Zn₃HfMg₂(101) (space group P4/mmm), 12.0 Å film; rev-vdW-DF2 (remark: doubtful: it includes the strain energy of another functional's geometry); surface energy: 1.34 J/m²
Bi₂CoLa₄(100) (space group I4/mmm), 9.9 Å film; DFT-PBEsol; surface energy: 0.78 J/m²
TaWN2 (space group P3m1), (11-20) surface, 7.5 Å film; DFT-r2SCAN (remark: doubtful: the cells may differ in a second way, such as a distortion that only some of them made, so their differences needn't come from the stated change); surface energy: 1.29 J/m²
ZnCu₃(101̄0) (space group P6₃/mmc), 8.8 Å film; PET-MAD-S 1.6 (machine-learned potential); surface energy: 1.44 J/m²
MnFe2Ni3 (space group C2/m), (100) surface, 14.9 Å film; DFT-PBEsol (remark: doubtful); surface energy: 2.98 J/m²
NaGeSb(101̄0) (space group P6₃mc), 13.9 Å film; DFT (LDA) (remark: doubtful: it includes the strain energy of another functional's geometry); surface energy: 0.73 J/m²
SrCo2Ga2 (space group I4/mmm), (100) surface, 8.3 Å film; DFT-PBEsol; surface energy: 1.43 J/m²
Ni₂RuW(100) (space group I4/mmm), 7.3 Å film; WC (remark: doubtful: it includes the strain energy of another functional's geometry); surface energy: 3.17 J/m²
PbCa₄Te₅(100) (space group I4/mmm), 6.7 Å film; PET-MAD-S 1.6 (machine-learned potential); surface energy: 0.70 J/m²
rutile VO2 (space group P42/mnm), (110) surface, 12.8 Å film; r2SCAN+D3(BJ)-ATM; surface energy: 0.51 J/m²
RuHf₂Ge₂(100) (space group P4/mbm), 12.8 Å film; DFT-HSE06 (remark: doubtful: it includes the strain energy of another functional's geometry); surface energy: 2.13 J/m²
HgSnS₂(112̄0) (space group P3̄m1), 3.6 Å film; DFT-PBEsol; surface energy: 0.20 J/m²
CdBe₄Te₅(100) (space group I4̄m2), 8.1 Å film; DFT-PBEsol; surface energy: 0.42 J/m²
Nb₂AlTiC₄(010) (space group C2/m), 6.2 Å film; DFT-PBEsol; surface energy: 3.38 J/m²
Sn₂RhLa₆(101̄0) (space group P6̄2m), 7.3 Å film; SOGGA (remark: doubtful: it includes the strain energy of another functional's geometry); surface energy: 1.04 J/m²
SnAuSb₂(100) (space group Cmmm), 8.8 Å film; PET-OMat-S (machine-learned potential); surface energy: 0.33 J/m²
VHf₂C₃(110) (space group I4/mmm), 9.0 Å film; r2SCAN+SOC; surface energy: 1.40 J/m²
V5Si3 (space group I4/mcm), (101) surface, 8.4 Å film; DFT-PBEsol; surface energy: 2.61 J/m²
CaMg5Se6 (space group C2/m), (010) surface, 11.7 Å film; N12 (remark: doubtful: it includes the strain energy of another functional's geometry); surface energy: 0.77 J/m²
YMn2Ga4 (space group I4/mmm), (101) surface, 12.1 Å film; HSEsol (remark: doubtful: it includes the strain energy of another functional's geometry); surface energy: 0.92 J/m²
HfBa₂OS₃(010) (space group Immm), 5.0 Å film; DFT-PBEsol; surface energy: 0.55 J/m²
BiCuBaSe₃(010) (space group P2₁/m), 4.2 Å film; N12 (remark: doubtful: it includes the strain energy of another functional's geometry); surface energy: 0.28 J/m²
Ta₂Si(100) (space group Pnma), 16.8 Å film; HSE12s (remark: doubtful: it includes the strain energy of another functional's geometry); surface energy: 3.58 J/m²
Ga₄PdIr₂Ba(112̄0) (space group R3̄m), 4.3 Å film; SevenNet-l3i5 (machine-learned potential); surface energy: 0.65 J/m²